Calculated properties

## CaMgV2O7 (C2)
HSE06+BSE results
ground-state direct-exciton binding energy: 1.997 eV
energy of the lowest optically active exciton: 3.492 eV
n(589 nm) with excitonic effects: 2.030

## Pb7Bi3O2 (I4/mmm)
DFT (PBEsol) results
minimum optical phonon frequency ω_min at the Γ point (imaginary modes negative): -35.12 cm-1